Computed values

| formula | method | remark | forward activation barrier from the adsorbed reactant [eV] |
|---|---|---|---|
| Ru–O bond scission of RuO* to Ru* + O* over Ru(10-15) | r²SCAN+rVV10//rev-vdW-DF2 | the same calculation in rev-vdW-DF2 missed its lab check | 0.87 |
| reaction MoCp2* → Mo(cyclo[CCHCHCHCH])(Cp)* + H* on Mo(110) | RPBE//rev-vdW-DF2 | - | 0.87 |